NiRh3La2 (R-3m, rhombohedral)
functional: HSE
atomic volume: 17.8 Å³ per atom

In2GaZnAu4Ba2 (C222, orthorhombic)
functional: HSE12s
atomic volume: 25.1 Å³ per atom